Simulation summary

Ga2BP3 (P3m1) (-1.5% biaxial strain in the (0001) plane) was studied in DFT (PBEsol), where its volume equals 17 Å³/atom. Hf4Pt4ZnHg3 (P-1) was studied in DFT (PBEsol), where its volume equals 18 Å³/atom. SrMgAl4 (P6/mmm) was studied in PBEsol+D3, where its volume equals 22 Å³/atom. Within DFT (r2SCAN), Zr6Ga2FeN3 (C2/m) is found to have a volume of 16 Å³/atom.